| Formula | Symmetry | Case | Theory | Density of states within about 0.2 eV of the Fermi level [states/eV per atom] |
|---|---|---|---|---|
| Ti5Al2 | C2/m | at 6 GPa | SCAN+rVV10 | 0.940 |